DFT results

Formula & Space group & Case & Theory & Remark & Result \\
\hline
Ir(111) with one fcc-bound O atom per four top-layer Ir atoms (2×2 periodicity) & - & C atom (in C3CoNO4; bonded to O and Co, and to Ir of the surface) of reacted Co(CO)3(NO) (split into C2CoNO3 (on Ir) and CO (on Ir and O)), surface concentration Γ = 0.98 nm⁻² & PBEsol ΔSCF on r2SCAN+rVV10 geometries & not checked against measurements; other products may be lower & core-level C 1s binding-energy shift (relative to C bonded to O and Co in gaseous Co(CO)3(NO), after adding the adsorbate-free surface's work function) -2.38 eV \\
supported Pd_5 cluster on 1L HfS$_{2}$ (1T polytype) & - & minimum-energy configuration found, non-reacted with the surface & PBEsol & the same calculation in r2SCAN+rVV10 missed its lab check & binding energy per atom against isolated adatoms (positive if bound) -0.32 eV; energy to detach one atom as an isolated adatom -0.18 eV; energy per atom relative to the bulk metal 0.72 eV; binding energy per atom against free atoms (positive if bound) 3.72 eV \\
bare Cu(100) & - & band of the symmetric Si-C stretch of CH3 bonded to Si (one mode per cell) at the reacting site after the step SiMe3(NMe2) → SiMe3* + NMe2*, 1.0 nm² cell & r2SCAN+rVV10 & not checked against measurements; the product may have lower forms & infrared intensity (per cell, field normal to the surface) 6.3 km/mol \\
Al$_{3}$Li & Pm-3m & Cl at an interstitial site (Cl$_{\mathrm{i}}$) & LAK + defect scattering theory & not checked against measurements; less reliable, as a host atom has left its site & residual resistivity in the dilute limit 14.1 μΩ cm per at.% \\
interstitial H in amorphous In-W oxide (In:W = 14:1) & - & charge -1, as a hydroxyl whose O is bonded to In at 2.18 Å, In at 2.27 Å, with the next O 1.79 Å from H & r2SCAN & a learned potential made the glass; this method's wavenumbers just missed their lab check & harmonic O-H stretch wavenumber 3224 cm-1; O-H bond length 0.990 Å; Bader charge of H 0.60 e \\
polar orthorhombic (Pca21) Hf$_{0.5}$Zr$_{0.5}$O$_{2}$ with Sc on 3.12% of the cation sites and H on 1.56% of the anion sites & - & unstressed, disorder represented by a single Zr$_{16}$Hf$_{15}$ScO$_{63}$H quasirandom cell & r2SCAN+rVV10 & - & mean static permittivity (at fixed strain) 22.7; static permittivity along the long axis a (at fixed strain) 19.9; static permittivity along b (at fixed strain) 24.3; static permittivity along the polar axis c (at fixed strain) 24.0 \\
gas-phase formation of SiH$_{2}$(CH$_{2}$CH$_{3}$)$_{2}$ and Zn(C$_{2}$H$_{5}$)I from SiH$_{2}$ICH$_{2}$CH$_{3}$ and Zn(C$_{2}$H$_{5}$)$_{2}$ via ligand exchange & - & - & ωB97X-D3(BJ) & - & Si-C distance (new bond in the first product) 1.88 Å; Si-C Mayer bond order (new bond in the first product) 1.06; Hirshfeld charge on the Si in the first product 0.32 e; Zn-I distance (new bond in the second product) 2.42 Å; Zn-I Mayer bond order (new bond in the second product) 1.10; Hirshfeld charge on the Zn in the second product 0.45 e \\
gas-phase formation of BBr$_{2}$Cl and SiBr(CH$_{3}$)$_{3}$ from BBr$_{3}$ and SiCl(CH$_{3}$)$_{3}$ via ligand exchange & - & - & r2SCAN-D4//ωB97X-D3(BJ) & not checked against measurements & reaction enthalpy at 298 K -7.0 kJ/mol \\
Si(111)–OH at 100% coverage of the Si atop sites & - & band of the O-H stretch of OH bonded to Si (one mode per cell) at the reacting site after the step O-H* + MoO2Cl2 → O-MoO2Cl* + HCl, computational cell 1.2 nm² in area & PBEsol & an idealized termination; the product may have lower forms & harmonic wavenumber 3638 cm-1 \\
TiSi2 & Fddd & stoichiometric crystal, with a the shortest axis and c the longest & r2SCAN + transition-state theory with r2SCAN vibrations & this method missed its lab check on diffusion in compounds; leaves out a mechanism that could be faster; a lower path may exist & prefactor of the net-transport (not tracer) diffusivity of Ti (along c) 9 cm²/s \\
the aqueous cleavage of the Si-O bond of SiF3-OSi(OH)3 (a cluster model of SiO2) by F⁻ & - & 1 further explicit water, etchant at 1 mol/L, associative path & PBE0-D3(BJ)/SMD//B3LYP-D4 & this method missed its lab check; with so few waters the separated reactants lie too high, so the etchant seems too reactive & Gibbs energy of the product complex relative to the separated reactants (25 °C) -64.3 kJ/mol \\
the aqueous oxidation of the Si-Si bond of Si(SiH3)(OH)2-SiH3 (a cluster model of silicon) by HO2⁻ & - & no further explicit waters, etchant at 1 mol/L, multistep oxidation & ωB97M-V/SMD//B3LYP-D4 & this method missed its lab check; with so few waters the separated reactants lie too high, so the etchant seems too reactive & Gibbs energy of the reactant complex relative to the separated reactants (25 °C) -27.2 kJ/mol; Gibbs energy of the first transition state relative to the separated reactants (Si-O forms and H transfer, 25 °C) -2.2 kJ/mol; Gibbs energy of the intermediate relative to the separated reactants (adduct, 25 °C) -34.4 kJ/mol; Gibbs energy of the second transition state relative to the separated reactants (Si-O forms, Si-Si breaks and O-O breaks, 25 °C) -18.4 kJ/mol; Gibbs energy of the product complex relative to the separated reactants (25 °C) -578.1 kJ/mol \\
amorphous Ga2O3 & - & Ga atom (bonded to 5 O; to 4 O without the defect; 2.43 Å from the defect) at interstitial H (charge -1; as a hydroxyl; nearest metals Ga at 2.4 Å, Ga at 2.4 Å, Ga at 2.6 Å, Ga at 2.6 Å and Ga at 2.6 Å) & r2SCAN & such values missed their lab check; a learned potential made the glass; metals trap two of the electrons; includes a lasting rearrangement of the glass & quadrupole coupling C_Q of ⁷¹Ga 3.9 MHz; field-gradient asymmetry η 0.62 \\
amorphous HfO$_{2}$ surface at a coverage of 6.7 F atoms per nm² & - & intact adsorbed HNMe2, surface concentration Γ = 0.84 nm⁻² & r2SCAN on r2SCAN+rVV10 geometries & one small patch, and a learned potential made the glass; the surface is metastable, as it has a lower form; a bond of the surface opens & shift of the vacuum level by the adsorbate (relative to the adsorbate-free surface) -0.71 eV \\
wurtzite GaN & P63mc & P on N's site next to interstitial F, net spin 0 μB at charge +3 and 1 μB at charge +2, in a metastable form at charge +3 & r2SCAN & it has rearranged away from the named sites; one charge is never the lowest (negative U); one charge would lose its carrier to a band; such energies were too low in their lab check & vertical emission energy if radiative (electron capture at charge +3) 2.05 eV; vertical photoionization energy (hole release from charge +3) 0.32 eV \\
HCOOH* → HCO* + OH* on N(CH$_{3}$)$_{2}$-precovered Mo(321) (3.6 N(CH$_{3}$)$_{2}$/nm²) & - & slab area 1.11 × 10⁻¹⁴ cm² per cell & harmonic transition-state theory on optB88-vdW//rev-vdW-DF2 & the same calculation in rev-vdW-DF2 missed its lab check on clean surfaces' barriers; only an estimate, as no saddle converged & log10 of the forward rate constant in s⁻¹ (200 °C) 12.1; log10 of the forward rate constant in s⁻¹ (300 °C) 12.3; log10 of the forward rate constant in s⁻¹ (400 °C) 12.4; log10 of the backward rate constant in s⁻¹ (300 °C, per site at unit coverages) -3.0 \\
Si$_{2}$W & I4/mmm & vacancy-mediated Pd diffusion, Si-site substitutional–vacancy pair, vacancy also on the Si site & RPBE on r2SCAN geometries & not checked against measurements; may not be converged with the cell's size & solute-vacancy binding energy (positive if they attract) -0.26 eV \\
(0001) GaN capped with Al$_{2}$O$_{3}$ & - & interstitial H (charge -1; 4.2 Å into the amorphous Al2O3 from the interface at the Ga face (0001) of GaN; nearest its centre are H at 0.0 Å, Al at 1.6 Å and Al at 2.1 Å) in a stack & PBEsol on HSE06 geometries & atoms' shifts narrowly missed their lab check; one small model of the interface; the glass has partly ordered & initial-state Al 2p binding-energy shift caused by the defect (one atom 1.6 Å from the defect's centre) -1.14 eV; initial-state Al 2p binding-energy shift caused by the defect (one atom 2.1 Å from the defect's centre) -0.37 eV; initial-state O 1s binding-energy shift caused by the defect (one atom 2.3 Å from the defect's centre, the lower in value of 2 sorts there) -0.94 eV; initial-state O 1s binding-energy shift caused by the defect (one atom 2.3 Å from the defect's centre, the higher in value of 2 sorts there) -0.77 eV; initial-state O 1s binding-energy shift caused by the defect (one atom 2.5 Å from the defect's centre, the lower in value of 2 sorts there) -0.91 eV; initial-state O 1s binding-energy shift caused by the defect (one atom 2.5 Å from the defect's centre, the higher in value of 2 sorts there) -0.13 eV \\
amorphous In-Zn oxide (In:Zn = 1:3) & - & O atom (bonded to 1 In and 3 Zn; 3.88 Å from the defect) at an O vacancy (charge 0; the missing O was bonded to 3 In and 1 Zn; nearest metals In at 1.8 Å, In at 2.0 Å, Zn at 2.5 Å, In at 2.7 Å and In at 3.5 Å) & HSE06 on r2SCAN geometries & such values missed their lab check; a learned potential made the glass; it may ionize in a larger cell & quadrupole coupling C_Q of ¹⁷O 2.36 MHz \\
(11-20) facet of α-AlF$_{3}$ & - & ligand transfer F* + SiHCl(CH3)2 → Cl* + SiHF(CH3)2, which hands Cl to a top Al atom (originally bonded to 5 F), periodic surface cell, 1.39 nm² in area & ωB97M-V//r2SCAN+rVV10 & not checked against measurements; the ligand ends on another atom & reaction energy (from the separated reactants to the separated products) -0.14 eV; desorption energy of the gaseous product 0.61 eV \\
transition state in the aqueous cleavage of the Ge-Si bond of GeH(SiH3)2-SiH3 (a cluster model of SiGe) by HF2⁻ with NH4⁺ & - & 3 further explicit waters, etchant at 1 mol/L, its parts already together, direct path with no adduct; at this point: Ge-F forms, Ge-Si breaks and H transfer & B3LYP-D4/C-PCM & - & Ge-Si distance (bond to the leaving group) 3.314 Å; magnitude of the imaginary frequency 508 cm-1; Ge-F distance (forming bond) 1.911 Å; angle between the forming bond and the bond to the leaving group 175 degrees \\
Ru & P63/mmc & Cu-Cu pair (Cu on Ru's site), 96-site supercell, 2.69 Å apart, on lattice sites 2.71 Å apart, sharing 4 host neighbours & r2SCAN & - & change in the relaxation volume on pairing 0.0 Å³; largest displacement of a host atom 0.03 Å; Bader charge of Cu 0.05 e; shortest Cu-Ru distance 2.65 Å; displacement of Cu off the lattice site 0.01 Å \\
amorphous In-Ga-Zn oxide (In:Ga:Zn = 5:1:3) & - & O atom (bonded to 2 In and 2 Zn; 3.00 Å from the defect) at interstitial H (charge +1; as a hydroxyl; nearest metals Zn at 2.6 Å, In at 2.6 Å, In at 2.7 Å, In at 2.7 Å and In at 2.8 Å) & LAK on r2SCAN geometries & such values missed their lab check; a learned potential made the glass & quadrupole coupling C_Q of ¹⁷O -1.63 MHz \\
chlorine-passivated Si$_{0.5}$Ge$_{0.5}$(100)-2×1 surface (one Cl on each dimer atom) & - & surface Si atom (bonded to 2 Si and Ge, and to F of the adsorbate; 3.5 Å below the adsorbate-free surface's top heavy atom) beside reacted F2 (split into 2 × F (on Si)), surface concentration Γ = 0.82 nm⁻² & r2SCAN on r2SCAN+rVV10 geometries & one random arrangement of the alloy; other products may be lower & Bader charge of Si (ground state) 0.86 e; Bader charge of Si (with the core hole, counting its charge) -0.13 e \\
initially bare W(110), then modified (added H: 14.2 per nm²) & - & recoil ejection of WH from the surface, kick along the outward normal to the group WH as a whole with ligands that it shared with its neighbours, which has 10 W-W, 2 W-H and 2 H-W bonds to the surface and whose W lies 1.10 Å below the highest atom, 0.85 nm² cell at 0 K, one trajectory after a recoil of 11.74 eV, the departing fragment being the kicked atoms with any ligands that hung on them, less any that have broken away & r2SCAN molecular dynamics & - & magnetic moment within the departing fragment's atomic spheres (at 164.26 fs) 4.42 μB; magnetic moment within the departing fragment's atomic spheres (at 211.7 fs) 4.50 μB; magnetic moment within the departing fragment's atomic spheres (at 263.62 fs) 4.54 μB \\
gas-phase dissociative ionization e⁻ + Fe(dmbd)(CO)3 → Fe(CO)3⁺ + dmbd + 2 e⁻ & - & dmbd: 2,3-dimethylbutadiene & r2SCAN-D4//ωB97X-D3(BJ) & not checked against measurements & thermochemical threshold energy at 0 K 10.61 eV \\
cubic Y2O3 & Ia-3 & Zr on Y's site next to interstitial O, charge 0, spin 1/2, on the Y site with 6 O at a mean 2.28 Å, about C1 symmetry, nucleus: Y with 7 O at 2.24 to 2.48 Å, 2.3 Å from the atom with the most spin & PBEsol on HSE06 geometries & this charge is never the stable one; the isotropic part lacks core polarization & isotropic ⁸⁹Y hyperfine coupling a 4.21 MHz; axial ⁸⁹Y hyperfine coupling b (A∥ = a + 2b) -0.75 MHz \\
amorphous In-Ga-Zn oxide (In:Ga:Zn = 2:1:1) & - & In atom (bonded to 6 O; 3.88 Å from the defect) at an O vacancy holding one H (charge -1; as H on metal; the missing O was bonded to 2 In and 1 Ga; nearest metals In at 2.0 Å, In at 2.1 Å, Ga at 2.1 Å, Zn at 2.7 Å and Zn at 3.2 Å) & HSE06 on r2SCAN geometries & such values missed their lab check, which had only other elements; a learned potential made the glass; it may ionize in a larger cell; metals trap two of the electrons, and in HSE06 such forms are almost never as stable as charge +1 & quadrupole coupling C_Q of ¹¹⁵In -210 MHz \\
(2×1)-reconstructed Ge(100) surface with each dimer atom capped by a single H & - & etch step (*Ge)2(*GeH)GeH + NF2(g) → (*Ge)2(*GeH)Ge• + NHF2(g) (NF2• taking H), simulation box with 1.28 nm² in-plane area & r2SCAN+rVV10 & - & change in the cell's outward dipole (at the transition state, from the surface before the step) -0.14 e Å; Hirshfeld charge of the reacting Ge atom (at the transition state) 0.04 e; Hirshfeld charge of the reacting H atom (at the transition state) -0.03 e; Hirshfeld charge of the reacting N atom (at the transition state) 0.10 e; change in the cell's outward dipole (after the step, with any gaseous product gone, from the surface before the step) -0.02 e Å \\
c-BN & - & missing N atom (VN), total magnetic moment 1 μB for q = +2 and 0 μB for q = +1 & DD-r2SCAN + one-dimensional multiphonon theory with HSE06 coupling & other routes probably dominate; such values missed their lab check badly, and real capture can be far faster & direct multiphonon capture cross-section at 300 K (hole capture at charge +1) 3.8e-22 cm² \\
intermediate in the aqueous cleavage of the In-N bond of InCl2(H2O)-NHIn(OH)2(H2O) (a cluster model of InN) by H2O2 (keeping its O-O bond) & - & 3 further explicit waters, etchant at 1 mol/L, a path on which the metal first binds the new group; at this point: with the bond whole and a new group other than water on the metal & ωB97M-V/SMD//B3LYP-D4 & - & In-N Wiberg bond order (bond to the leaving group) 0.43; intrinsic atomic orbital charge on the central In 1.28 e; intrinsic atomic orbital charge on the leaving N -1.00 e \\
amorphous Ga-Zn oxide (Ga:Zn = 1:1) & - & O atom (bonded to 2 Ga and 1 Zn; 2.86 Å from the defect) at an O vacancy holding two H (charge +2; as one H on metal and a hydroxyl; the missing O was bonded to 2 Ga and 1 Zn; nearest metals Ga at 1.9 Å, Ga at 1.9 Å, Ga at 3.5 Å, Zn at 3.8 Å and Ga at 3.8 Å) & HSE06 on r2SCAN geometries & such values missed their lab check; a learned potential made the glass; includes a lasting rearrangement of the glass & quadrupole coupling C_Q of ¹⁷O 5.91 MHz \\